Computed values

Formula & Space group & System & Functional & Remark & Metastable charge-state transition level (-/2-) referenced to the VBM [eV] & Metastable charge-state transition level (-/2-) under the CBM [eV] & Metastable charge-state transition level (2-/3-) referenced to the VBM [eV] & Metastable charge-state transition level (2-/3-) under the CBM [eV] \\
\hline
rutile TiO2 & P42/mnm & F on O's site next to a vacancy of Ti & hybrid DFT (HSE06) & sensitive to the host's soft mode; F_O–v_Ti can rearrange into a lower defect & 1.34 & 2.04 & 0.28 & 3.11 \\